{"compound": "Ir6SnGe2B6", "space_group": "Fmmm", "method": "r²SCAN", "ρ [g/cm^3]": 13.50, "average nearest-neighbor distance ⟨d_NN⟩ [Å]": 2.266, "length of lattice vector a [Å]": 4.506, "lattice constant b [Å]": 11.85, "c lattice constant [Å]": 13.66, "average distance from Ge to its 8 nearest neighbors [Å]": 2.697}
{"compound": "trigonal In₂CuNiPd", "space_group": "#156", "system": "(112̄0) surface, 8.6 Å thick layer", "method": "PBEsol", "surface energy γ [J/m²]": 1.16}
{"compound": "Ca2FeSbO6", "space_group": "P21/c", "system": "Co substituting for Fe, 1 in 4", "method": "r²SCAN", "remark": "not the ground state", "substitutional energy [eV]": 1.57}
{"compound": "monoclinic SrCF", "space_group": "#12", "system": "(010) surface, 6.1 Å thick layer", "method": "vdW-DF3-opt1", "ionization potential [eV]": 4.55}
{"compound": "Ti3Pt2NiGe3", "space_group": "Imm2", "system": "(100) surface, 8.2 Å film", "method": "HSE06", "electron affinity (EA) [eV]": 4.02}
{"compound": "InGa3Al2P6", "space_group": "C222", "system": "neutral Al-on-Ga antisite (site 1 of 2), 24-atom cell, from the pure elements", "method": "SOGGA", "remark": "doubtful: it includes the strain energy of another functional's geometry", "E_form [eV]": -0.25}
{"compound": "TiTaO4", "space_group": "P2/c", "system": "(001) surface, 10.0 Å film", "method": "optB88-vdW", "N(E) within ~0.2 eV of E_F [states/eV per atom]": 0.522, "spin polarization near the Fermi level [%]": 56.96, "largest single-site spin moment (m_max) [μ_B]": 0.734}
{"compound": "α-YSF", "space_group": "#129", "system": "(100) surface, 3.7 Å thick layer", "method": "SG4", "ionization potential [eV]": 6.34}
{"compound": "triclinic ordered Ta₁.₅Nb₀.₅S₅", "space_group": "#1", "method": "r²SCAN", "average distance from Nb to its 6 nearest neighbors [Å]": 2.509}
{"compound": "SnMoSe3Te", "space_group": "Pm", "method": "LDA", "N(E) within ~0.2 eV of E_F [states/eV per atom]": 0.578}
{"compound": "orthorhombic SrS₃", "space_group": "#41", "system": "(100) surface, 13.5 Å thick layer", "method": "LDA", "theoretical min. direct gap [eV]": 1.008}
{"compound": "monoclinic Zn₉Ti₂La", "space_group": "#12", "system": "neutral zinc vacancy defect (Vac_Zn) (6-fold site), 36 atoms per supercell", "method": "r²SCAN", "N(E) within ~0.4 eV of E_F [states/eV per atom]": 0.415, "spin polarization near the Fermi level [%]": -1.93, "total magnetization of the cell [μ_B]": 9.549, "largest single-site spin moment (m_max) [μ_B]": 1.213}